DFT results

crystal  space group  theory  lowest optical phonon at the zone centre (negative if imaginary) [cm⁻¹]  mean electronic relative permittivity  long-wavelength refractive index (mean over directions)  birefringence (extraordinary less ordinary index)
rhombohedral Sc$_{2}$ZnO$_{4}$  No. 160  GGA-PBEsol  91.86  4.550  2.133  -0.047